O_i near the a-Al2O3/a-InGaZn4O7 interface, 7.0 Å into the amorphous InGaZn4O7 from interface 2, bonded to 1 In + 3 Zn at charge +2, bonded to 1 Ga + 2 In + 1 Zn at charge -2
functional: HSE06 hybrid DFT
remark: one site in one model; a metastable level; the glass itself may hold the carrier; the defect moves or rebonds away from this site; this method missed its lab check
0/-1 trap level above the valence band edge of amorphous InGaZn4O7: 1.95 eV
E_CBM(a-InGaZn4O7) − ε(0/-1): 0.52 eV
0/-1 trap level above the valence band edge of amorphous Al2O3: 2.25 eV
E_CBM(a-Al2O3) − ε(0/-1): 3.19 eV